1. ordered Ag2Ga2.5Al0.5 [P2/m]: r2SCAN average Bader volume of Ag 18.2 Å^3, average Bader volume of Ga 17.1 Å^3, average Bader volume of Al 13.5 Å^3
2. KLa2TaO6 [C2/m]: r2SCAN cell volume per atom 15.8 Å3/atom